Calculated properties

Task: estimate the DFT-r2SCAN result for Cu on the Co site in Sr2CoGe2O7 (space group P-421m) (1 of 4 replaced).
Answer: ΔE_sub 1.4 eV

Q: What does MACE-MPA-0 (machine-learned potential) give for P on the Te site (site 4 of 4) in Ge8SSe3Te4 (space group Pm) (1 of 8 replaced) (remark: doubtful: it includes the strain energy of another functional's geometry)?
A: The ΔE_sub is 0.7 eV.

Q: What does PET-OMat-S+D3(BJ) (machine-learned potential) give for Ir substituting for Ge in Ge (space group P-3m1) (1 in 36)?
A: The ΔE_sub is 1.4 eV.

Task: estimate the DFT-PBEsol result for F on the N site (next to 4 Hf and 2 Zr) in HfZr3TiN5 (space group I4mm) (1 of 25 replaced).
Answer: ΔE_sub 0.9 eV